With HSEsol, we obtain for a (110)-oriented tetragonal MnFePtNi₃ surface in P4mm, No. 99 (d_slab = 7.4 Å) a calculated band gap of 0.00 eV.
With HSE, we obtain for trigonal RbLiSnCl₆ in P312, No. 149 an energy of formation of -1.51 eV per atom.
Calculations on a (010)-oriented double perovskite La₂ZnIrO₆ surface (d_slab = 8.6 Å) with vdW-DF-C09 yield a calculated band gap of 0.00 eV.
Calculations on a (001)-oriented orthorhombic YZn₃ surface in Pnma, No. 62 (d_slab = 9.9 Å) with HSE yield a density of states within about 0.2 eV of the Fermi level of 0.521 states/eV per atom.
Calculations on Bi substituting for S in V2CS2 in R-3m (1 in 14) with vdW-DF3-opt1 yield a density of states within about 0.4 eV of the Fermi level of 0.414 states/eV per atom.
Calculations on Ga substituting for Ta in KTaO3 in Pm-3m (1 in 8) with GGA-PBEsol (remark: doubtful: the moment doesn't fit the electron count, so bands are partly filled on this k-mesh) yield a net spin moment of the cell of 1.333 μB and a largest spin moment on one atom of 0.095 μB.
Calculations on a Cr atom occupying a Si lattice site (Cr_Si) in tetragonal Zr₂Si in I4/mcm, No. 140 (substitution level 1/8) with HSE yield a density of states within about 0.4 eV of the Fermi level of 0.587 states/eV per atom.
With LDA, we obtain for neutral Cu on the S site (Cu_S) in hexagonal KCuS in P6₃/mmc, No. 194 (calculated in a cell of 24 atoms) a calculated widest gap near the Fermi level of 0.226 eV and a calculated gap between filled and empty levels of 0.000 eV.
With N12-SX, we obtain for a (112̄0)-oriented rhombohedral K₄CdBi₂ surface in R3̄m, No. 166 (d_slab = 15.2 Å) a calculated smallest direct gap of 0.658 eV.
Calculations on the neutral O self-interstitial (Oᵢ) in tetragonal LaY₂InO in P4/mmm, No. 123 (calculated in a cell of 30 atoms) with r2SCAN+rVV10 yield a density of states within about 0.4 eV of the Fermi level of 0.575 states/eV per atom.
Calculations on Mn6Co5Ga in Cmmm with PET-OMat-S (machine-learned potential) yield a lowest optical phonon at the zone centre (negative if imaginary) of 102.2 cm⁻¹.
Calculations on tetragonal MoRhPt in I4mm, No. 107 with r²SCAN yield a density of states within about 0.2 eV of the Fermi level of 0.765 states/eV per atom and a mean Fermi velocity of 5.115 10⁵ m/s.